Within r²SCAN, Cr₂Rh₃ in I4/mmm is found to have an unscreened Drude ħω_p of 4.22 eV, a ħω of the lowest plasmon of 9.59 eV, a localized surface plasmon resonance quality factor −ε_1/ε_2 at 633 nm of 0.51, an absorptance averaged over the solar spectrum in the opaque limit of 29 %, a visible light transmittance of a 10 nm film of 15 % and a mean ε2 over 800–2500 nm (interband only, no Drude term) of 80.

Within r²SCAN, YPt2Al9 in I41/amd is found to have an unscreened Drude ħω_p of 3.19 eV, a minimum unscreened ħω_p over polarizations of 2.75 eV, a ħω of the lowest plasmon of 16.86 eV, a localized surface plasmon resonance quality factor −ε_1/ε_2 at 633 nm of 0.26, an absorptance averaged over the solar spectrum in the opaque limit of 33 % and a visible light transmittance of a 10 nm film of 14 %.